According to CCSD(T)//ωB97X-D3(BJ), the gas-phase ion-pair formation e⁻ + PGMEA → CH3OCH2CH(O)CH3⁻ + CH3CO⁺ + e⁻ (parent molecule: 1-methoxy-2-propyl acetate) (remark: not checked against measurements) has an Eth (thermochemical, 0 K) of 9.20 eV. According to r2SCAN+rVV10, the reaction O-H* + ZrCl4 → O-ZrCl3* + HCl (first ligand exchange) on hydroxylated α-Al2O3(0001), with 5.1 terminal OH and 5.1 bridging OH per nm² (computational cell spanning 1.37 nm^2) (remark: this method missed its lab check on barriers) has a barrier height measured from the separated reactants of -0.83 eV and a reverse barrier height measured from the adsorbed product state of 0.19 eV.